Calculated properties

Eu2FeH6 in Fm-3m; LC-ωPBE; net magnetic moment: 1.6 μB/atom
CrFe2Pd2 in I4/mmm; LDA (remark: doubtful: the result may owe much to the strain of another method's geometry); net magnetic moment: 0.7 μB/atom
CuGdOSe in P4/nmm, ε = +2.25% along [100], all other strain components zero; AM05+U; net magnetic moment: 1.8 μB/atom
BaF6V in R-3m; optB86b-vdW; net magnetic moment: 0.1 μB/atom
Cu3Au-type MnNi3, +1.6% (001) biaxial strain; TM; net magnetic moment: 1.3 μB/atom; vs observed: unstrained MnNi3 (Cu3Au type, Pm-3m): saturation moment per atom = 1.1 μB (0 K, ordered)
CuFePd2 in P4/mmm, uniaxial strain ε = +1.5% along [001]; optPBE-vdW; net magnetic moment: 0.9 μB/atom
MgO2V in C2/m, uniaxial strain ε = -1% along [100]; MGGAC; net magnetic moment: 0.0 μB/atom
BaMnSi in P4/nmm; HSEsol; net magnetic moment: 1.4 μB/atom
Fe5HfS6 in P-31m; r²SCAN (remark: not the ground state); net magnetic moment: 0.5 μB/atom
CoIr2Ni in C2/m, uniaxial strain ε = +1.5% along [100]; LDA (VWN); net magnetic moment: 0.6 μB/atom
CoGa in P2_13; r²SCAN; net magnetic moment: 0.5 μB/atom
CuF6Ge in P-1; HISS; net magnetic moment: 0.1 μB/atom
F5SrTi in C2/c; LDA; net magnetic moment: 0.1 μB/atom
F6LiMoRb2 in Fm-3m; HISS; net magnetic moment: 0.3 μB/atom
Co5Pd in P-3m1, at 5 GPa; MVS; net magnetic moment: 1.6 μB/atom
Fe3S4 in Fd-3m; HSE12 (remark: doubtful); net magnetic moment: 0.3 μB/atom
Cu3O4Sr in Cmmm; r²SCAN+D3(BJ)-ATM; net magnetic moment: 0.1 μB/atom
Co6LuScTi4 in I4/mmm; rVV10; net magnetic moment: 0.3 μB/atom
Mn2Fe4Al3Sn3 in Imm2; mBEEF; net magnetic moment: 1.1 μB/atom
full-Heusler Co2FeGe, uniaxial strain ε = -1.2% along [110]; LDA; net magnetic moment: 1.1 μB/atom; vs observed: unstrained Co2FeGe (L2_1, Fm-3m): saturation moment per atom = 1.43 μB
Mn3Pd2 in P4/mmm; r²SCAN (remark: not the ground state; doubtful: it relaxed to a cell whose proportions differ from the given one's by over 8%); net magnetic moment: 2.6 μB/atom
Cu2SiO4 in I-42d, -0.8% biaxial strain in the (001) plane; HSE03; net magnetic moment: 0.3 μB/atom
As2SiV3Zr3 in P-62m, lattice parameters set to Zr3Ti3SiAs2 values; r²SCAN; net magnetic moment: 0.5 μB/atom
VMnIrNi in Pmmm, +1% uniaxial strain along [100]; PBEsol+SOC (remark: doubtful); net magnetic moment: 0.5 μB/atom